Calculated properties

r2SCAN predicts that Al at the Ru(0001)/Si-terminated 3C-SiC(111) coincidence interface (one solute atom per 0.76 nm², matched at 4:3 surface cells, rotated by 30°, SiC strained by 1.4% and 1.4%) (remark: this method missed its lab check; an idealized interface, with no sites tried inside the SiC; a lower, rearranged form on a fracture surface isn't counted) has a Δ(2γ_int) per solute atom in the Rice-Wang model, solute on the Ru fracture surface (negative = embrittling) of -0.45 eV and a ΔW_sep (solute on the Ru fracture surface) of -0.09 J/m2. RPBE gives the Σ5 (310)[001] symmetric tilt coincidence-site-lattice boundary in CsCl-type IrAl with Sn occupying the Ir site (one solute atom per 0.85 nm²) (remark: not checked against measurements) a solute-induced change in the work of separation per solute atom in the Rice-Wang model, lowest-energy site on either fracture surface (negative = embrittling) of -2.45 eV. r2SCAN gives F at the Cu(001)/TiN(001) coincidence interface (one solute atom per 0.83 nm², matched at 13:9 surface cells, rotated by 33.7°, TiN strained by 1.5% and 1.5%) (remark: this method missed its lab check; an idealized interface, with no sites tried inside the TiN) a change in Griffith work of interfacial separation per solute atom (Rice-Wang, negative if embrittling), solute on the TiN fracture surface of -1.69 eV and a solute effect on work of separation, ΔW_sep per unit area, solute on the TiN cleavage surface of -0.33 J/m2. r2SCAN+rVV10 gives In at the Cu(111)/bilayer graphene coincidence interface (one solute atom per 0.66 nm², matched at 12:13 surface cells, rotated by 16.1°, graphene strained by -1.5% and -1.5%) (remark: the same calculation in r2SCAN missed its lab check; an idealized interface, with no sites tried inside the graphene) a Δ(2γ_int) per solute atom in the Rice-Wang model, solute on the Cu fracture surface (negative = embrittling) of -0.29 eV and a ΔW_sep (solute on the Cu fracture surface) of -0.07 J/m2.